| Crystal | System | Functional | Remark | Electric-field-induced polarisation at 1 MV/cm along the softer of the two film-normal directions [μC cm⁻²] | out-of-plane W_st at 1 MV/cm (softer field polarity) [J/cm³] |
|---|---|---|---|---|---|
| rutile TiO2 with 2 Al for Ti and 1 O vacancy in 8 formula units | lowest arrangement found, (101) film clamped to the lattice of SnO2, space group P1, the ideal rutile cell's axes, single domain at 0 K and fixed strain | r²SCAN+rVV10 with PBEsol's Born charges and ε∞ | this method missed its lab check; the cell is polar, so this may be a frozen ferroelectric's response; r2SCAN+rVV10 missed a lab check of how strain shifts anatase's soft mode; undoped rutile TiO2 comes out much too soft | 7.66 | 3.99 |
| perovskite SrTiO3 | (110) film clamped to the lattice of SrVO3, space group Imm2, pseudocubic axes a ≤ b, single domain at 0 K and fixed strain | r²SCAN+rVV10 with PBEsol's Born charges and ε∞ | this method missed its lab check; functionals disagree on whether it's polar; seems to include a switch that may be irreversible; the cell is polar, so this may be a frozen ferroelectric's response; r2SCAN+rVV10 missed a lab check of how strain shifts anatase's soft mode; omits the quantum motion that keeps real SrTiO3 non-polar | 27.07 | 5.84 |